Calculated properties

Crystal & Symmetry & Functional & Result \\
\hline
Y3ThN4 & Pm-3m, no. 221 & DFT-r2SCAN & volume 15.4 Å³/atom \\
RhPtNiAl3 & C2, no. 5 & DFT-PBE & density of states within about 0.4 eV of the Fermi energy 0.455 states/eV per atom \\